compound & symmetry & functional & remark & result \\
\hline
CaFe2O4 & Pnma & r²SCAN+U & - & stiffness coefficient c11 293 GPa; stiffness coefficient c12 93.1 GPa; stiffness coefficient c13 120 GPa; stiffness coefficient c22 349 GPa; stiffness coefficient c23 114 GPa; stiffness coefficient c33 317 GPa \\
NpNiPb₂O₈ & No. 65 & r²SCAN+U & - & EFG V_zz (Pb) 21.4 ×10²¹ V/m²; η of the EFG at Pb 0.66; EFG V_zz (Ni) 1.95 ×10²¹ V/m²; η of the EFG at Ni 0.87; size of the Ni NMR quadrupolar coupling C_Q 7.66 MHz; highest ν_NQR(Ni) 4.29 MHz \\
Mn₂K₅S₆ & No. 15 & r²SCAN+rVV10 & - & energy above the hull (EAH) 74 meV/atom; cohesive energy E_c 3.47 eV per atom; D_calc 2.19 g cm⁻³ \\
Pd₂La₅As & No. 140 & DFT-r2SCAN & - & EFG V_zz (As) -2.81 ×10²¹ V/m²; η of the EFG at As 0.00; size of the As NMR quadrupolar coupling C_Q 21.1 MHz; highest ν_NQR(As) 10.6 MHz \\
VNi5Pd2 & Pbam & DFT-r2SCAN & - & d_NN(V–Ni) 2.51 Å; distance between nearest nickel atoms 2.53 Å; d_NN(Ni–Pd) 2.55 Å \\
H₇IO₁₀S & No. 2 & r²SCAN+rVV10 & - & average Bader volume of H 1.5 Å^3; average Bader volume of S 3.5 Å^3; average Bader volume of I 8.4 Å^3; average Bader volume of O 16.3 Å^3 \\
VKCl₂F & No. 123 & r²SCAN+U & - & d_NN(V–F) 2.04 Å; d_NN(V–Cl) 2.53 Å; d_NN(K–Cl) 3.25 Å \\
TmScO2Se & P21/m & DFT-HSE06 & 4f levels left out & calculated minimum vertical gap between the valence and conduction bands 3.76 eV \\